First-principles data

With DFT-r2SCAN, we obtain for Ni solute at the Σ19 (116)/[11̄0] symmetrical tilt grain boundary of bcc Mo (most stable interstitial site, one solute atom per 0.61 nm²) (remark: this method missed its lab check) a segregation energy from a substitutional site in bulk Mo (negative if bound) of -1.34 eV.